Simulation summary

Compound	Symmetry	Case	Method	Remark	Conduction-band effective mass [m0]
YSc$_3$Al$_2$N$_6$	Cm	under uniaxial strain of -1.5% in the [001] direction, other dimensions fixed	GGA-PBE	-	0.29
CdHgCl$_2$Br$_2$	P2$_1$/m	-	PBE+D3(BJ)	-	0.35
InGaS2	P-6m2	-	PBE+D3(BJ)	-	0.16
cubic RbPbI$_3$	Pm$\bar{3}$m	-	GGA-PBE	-	0.16
Bi$_2$PbSnO$_6$	R$\bar{3}$	-	GGA-PBE	-	0.63
HfZrSn$_2$S$_8$	-	2D sheet	r²SCAN	-	0.80
Sr$_2$BiNbO$_6$	I4/m	-	r²SCAN	-	0.60
TiSnO$_4$	Pnc2	-	r²SCAN	doubtful	1.46
SiGe	C2/c	P = 0.5 GPa	GGA-PBE	doubtful	0.27
AlB$_5$N$_6$	Cm	+2.4% biaxial strain parallel to (001), zero out-of-plane strain	GFN1-xTB (tight binding)	-	1.63
ZrMo$_2$O$_8$	C2/c	+1.5% equibiaxial strain in (010)	GGA-PBE	-	1.56
PbHfO$_3$	I4/m	-	GGA-PBE	-	0.38